r²SCAN+rVV10 gives a (1 0 0)-oriented orthorhombic C3H6MnN4O4 surface in #29 (terminated by half a plane of H, with O beneath) a surface energy of 0.6 J/m2.